Crystal  Symmetry  Theory  Remark  Result
LaAl  Cmcm  the RPA on formation and cohesion (on PBEsol's orbitals)  -  formation energy in the random phase approximation -0.44 eV/atom
tetragonal Ti$_{5}$Al$_{11}$  I$\bar{4}$m2  the RPA on formation and cohesion (on PBEsol's orbitals)  from hcp Ti  formation energy in the random phase approximation -0.41 eV/atom
cubic Y$_{4}$C$_{3}$  I$\bar{4}$3d  the RPA on formation and cohesion (on PBEsol's orbitals)  -  formation energy in the random phase approximation -0.48 eV/atom; cohesive energy in the random-phase approximation 5.76 eV/atom
tetragonal Li$_{3}$InGe$_{2}$  I4$_{1}$/amd  the RPA on formation and cohesion (on PBEsol's orbitals)  from fcc In  formation energy in the random phase approximation -0.24 eV/atom